Computed values

Crystal; System; Method; Remark; Result
Ru(CH3C(O)CHC(CH2)O)(acac)(CO)2 adsorbed on Ru(10-15); acac: acetylacetonate; r²SCAN+rVV10//rev-vdW-DF2; the same calculation in rev-vdW-DF2 missed its lab check; formation energy (against Ru(s), CH4(g), H2O(g) and H2(g)) 10.41 eV
the aqueous oxidation of the Ge-Si bond of GeH2(SiH3)-SiH3 (a cluster model of SiGe) by Cl2; 3 further explicit waters, etchant at 1 mol/L, one-step oxidation; LC-ωPBE-D3(BJ)/SMD//B3LYP-D4; this method missed its lab check; "Gibbs energy of the reactant complex relative to the separated reactants (25 °C) 27.2 kJ/mol; Gibbs energy of the transition state relative to the separated reactants (Ge-Cl forms, Si-Cl forms, Ge-Si breaks and Cl-Cl breaks, 25 °C) 119.3 kJ/mol; Gibbs energy of the product complex relative to the separated reactants (25 °C) -328.7 kJ/mol"